At the r2SCAN+rVV10 level, K4Cu8Te11 [C2/m] shows an E_form of -0.43 eV per atom.
According to r2SCAN shifted to the HSE06 gap, CsNaZn2P2 [P-3m1] has a computed absorption edge offset above Eg of 0.39 eV, an absorption threshold for vertical transitions at α = 10 μm⁻¹ of 2.55 eV, a direct absorption coefficient at 589 nm of 5.9 per μm and a theoretical maximum power conversion efficiency of a 0.5 μm thick solar cell from direct absorption of 20.7 %.
At the DFT-r2SCAN level, HfNiZn11 [C2/m] shows an average Bader charge of Hf of 1.51 e, an average Bader charge of Ni of -0.46 e and an average Bader charge of Zn of -0.10 e.
At the DFT-r2SCAN level, CeRh2P2 [P4/nmm] shows a compression modulus of 162 GPa.
According to DFT-r2SCAN, HfRuAl3 [Pm-3m] has a Hf 5d partial density of states at the Fermi level per eV per Hf atom of 0.59, a Ru 4d partial density of states at the Fermi level per eV per Ru atom of 0.72 and an Al 3p partial density of states at the Fermi level per eV per Al atom of 0.16.
According to r2SCAN+rVV10, AgTe2 [Pnnm] has an elastic stiffness constant C11 of 76.8 GPa, an elastic stiffness constant C12 of 46.8 GPa, an elastic stiffness constant C13 of 41.4 GPa, an elastic stiffness constant C22 of 73.3 GPa, an elastic stiffness constant C23 of 37.0 GPa and an elastic stiffness constant C33 of 59.6 GPa.
At the DFT-r2SCAN level, MnPt2Al8 [Immm] shows a cell volume per atom of 15.2 Å³ per atom.
At the r2SCAN+rVV10 level, C11H12N2O2 [P-1] shows an average Bader charge of C of 0.18 e, an average Bader charge of H of 0.06 e, an average Bader charge of O of -0.98 e and an average Bader charge of N of -0.36 e.
According to r2SCAN+rVV10, NaLiGeBr4 [Imma] has a hole mass parallel to the c-axis of 0.61 m_0, a hole effective mass along the a axis of 2.0 m_0 and a hole effective mass along the b axis of 3.8 m_0.
According to r2SCAN+U+rVV10, NaNiAl3Cl12 [P2_1/c] has a cell volume per atom of 26.5 Å³ per atom.
At the DFT-r2SCAN level, CdZnSi2P4 [I-4] shows a B/G of 1.75, a longitudinal wave velocity of 6.46 km s⁻¹, a speed of sound (transverse waves) of 3.68 km s⁻¹, a mean acoustic wave velocity of 4.09 km s⁻¹, a θD of 448 K and a minimum phonon thermal conductivity of 1.0 W/(m K).
At the DFT-r2SCAN level, Ag3GaS3 [P2_1/c] shows an effective mass of holes at 24° to the a-axis of 0.41 m_0, a hole effective mass along the b axis of 1.2 m_0 and an effective mass of holes in the [101] direction of 1.8 m_0.
According to DFT-r2SCAN, Ra2YbSnO6 [Fm-3m] has a 5d orbital population per Yb atom (occupied states) of 1.5, a mean energy of the filled ytterbium 5d states measured from the Fermi level of -2.57 eV, a 4f orbital population per Yb atom (occupied states) of 12.9, a mean energy of the filled ytterbium 4f states measured from the Fermi level of -2.14 eV, a 5s orbital population per Sn atom (occupied states) of 0.7 and a mean energy of the filled tin 5s states measured from the Fermi level of -5.96 eV.
According to DFT-r2SCAN, VRu2Be [P4/mmm] has an E_form of -0.41 eV per atom.
According to DFT-r2SCAN, Mo4MnSiB2 [I4/mcm] has a maximum spin moment within an atomic sphere of 2.62 μ_B and an energy change from the most favourable altermagnetic order to the most favourable competing order of -1.7 meV per magnetic atom.
At the r2SCAN+U shifted to the HSE06 gap level, VP4O12 [C2/c] shows a n (λ = 589 nm, E at 37° to c) of 1.74, a refractive index along the b axis at 589 nm of 1.75 and a refractive index for 589 nm light polarised at an angle of 10° to the a-axis of 2.01.